{"formula": "bare Mo(110)", "case": "reaction BuNH2 → C4H10N* + H* (by N-H scission; BuNH2 = butylamine), 1.12 nm² cell", "xc": "r²SCAN+rVV10", "N–H separation at the saddle point for the bond that breaks [Å]": 1.34, "lower bound on the saddle-point imaginary frequency [cm^-1]": 1328}